With rev-vdW-DF2, we obtain for MoI$_{3}$_ads → MoI$_{2}$_ads + I_ads on silicon-terminated tetragonal MoSi$_{2}$(112) a Mo-I bond length in the transition state (breaking bond) of 3.39 angstrom, a transition-state imaginary-mode wavenumber with immobile slab atoms, sign dropped of 20 cm⁻¹, a net Bader charge of the adsorbate at the transition state of -0.81 e and a zero-point energy contribution to the forward activation barrier of 0.00 eV.